Simulation summary

compound & space group & case & method & density of electronic states g(E) within roughly 0.4 eV on either side of the Fermi level [states/eV per atom] \\
\hline
CNTaTi & No. 160 & neutral titanium monovacancy (V$_{Ti}$), 28 atoms per supercell & DFT-PBE & 0.274 \\